DFT results

a mean-field microkinetic model on optB88-vdW//rev-vdW-DF2 (worse than guessing on published processes) gives thermal ALD of Mo on Mo(321) from MoOCl4, then O2, then H2 (doses: 10 Pa for 2 s then 100 Pa for 10 s then 100 Pa for 10 s, with 5 s purges) (remark: this model missed its lab check; every site acts as a step edge in the model; saturation is unsure, as dense layers rebuild the surface; no growth of Mo, with solid MoO2 favoured; that may be false, as this functional puts deposition too far uphill) a net Mo growth per cycle (100 °C) of 0.00 atoms/nm², a net Mo growth per cycle (200 °C) of 0.00 atoms/nm², a net Mo growth per cycle (300 °C) of 0.00 atoms/nm² and a net Mo growth per cycle (400 °C) of 0.00 atoms/nm². ωB97M-V//r2SCAN+rVV10 predicts that the reaction Mn* + 2 Cl* + CO(g) → Mn vacancy + MnCl2(CO)(g) at a top Mn atom (originally bonded to 5 Cl) on (10-14) MnCl2 (simulation cell with a 1.58 nm² cross-section parallel to the surface) (remark: not checked against measurements) has an overall reaction energy per atom removed of 2.76 eV. r2SCAN+rVV10 predicts that one CO molecule in densified non-crystalline SiO2 (static, min.-energy site, 1 cell, d(center–nearest atom) = 2.56 Å in pristine glass, min. contact d(C···O) = 2.69 Å) (remark: the glass is a bond-switching model) has a harmonic wavenumber of the guest with the glass held still (highest mode) of 2180 cm-1, a harmonic wavenumber of the guest with the glass held still (2nd highest mode) of 240 cm-1, a harmonic wavenumber of the guest with the glass held still (3rd highest mode) of 210 cm-1, a harmonic wavenumber of the guest with the glass held still (4th highest mode) of 180 cm-1, a harmonic wavenumber of the guest with the glass held still (5th highest mode) of 150 cm-1 and a harmonic wavenumber of the guest with the glass held still (6th highest mode) of 80 cm-1. binary-encounter-Bethe (BEB) theory on Hartree-Fock orbitals with an ωB97M-V threshold predicts that gaseous PtOF2 (name: difluorooxoplatinum) (remark: not checked against measurements; Hartree-Fock's electronic state may differ from DFT's) has an electron-impact ionization rate coefficient (Maxwellian electrons, kT = 2 eV) of 3.3e-17 m³/s, an electron-impact ionization rate coefficient (Maxwellian electrons, kT = 3 eV) of 4.4e-16 m³/s, an electron-impact ionization rate coefficient (Maxwellian electrons, kT = 5 eV) of 4.5e-15 m³/s and an electron-impact ionization rate coefficient (Maxwellian electrons, kT = 10 eV) of 3.4e-14 m³/s. RPBE on r2SCAN geometries predicts that copper impurity atoms dissolved in tungsten mononitride (WN) (Pm-3m, cubic) (rich limits from the elemental reference phases or the onset of spontaneous vacancy formation, neglecting secondary compound phases) (remark: not checked against measurements; this route is in doubt) has an equilibrium activation energy of diffusion as an interstitial, from its most stable site (W-rich) of 4.04 eV and an equilibrium activation energy of diffusion as an interstitial, from its most stable site (N-rich) of 4.04 eV. rev-vdW-DF2 predicts that AlH3F* on Ru(0001) has a shortest bond from adsorbate Al to surface Ru of 2.53 Å, a shortest bond from adsorbate H to surface Ru of 1.68 Å, a Al-F bond length within the adsorbate of 1.66 Å and a Al-H bond length within the adsorbate of 1.91 Å. ωB97M-V//ωB97X-D3(BJ) predicts that gaseous RuBr2(CO)3⁺ (cation of: dibromotricarbonylruthenium) has a ground-state spin multiplicity of 2. r2SCAN ΔSCF on r2SCAN+rVV10 geometries predicts that a C atom (bonded to N and 2 C) of intact adsorbed aniline on bare NiSi(010), in the setting Pnma, whose b is the shortest axis (coverage 0.89 per nm²) (remark: its lab check passed, but had no case like this; the thin slab distorts; the surface is metastable, as it has a lower form) has a core-level C 1s binding energy (from the Fermi level, calibrated to one measured line) of 285.65 eV.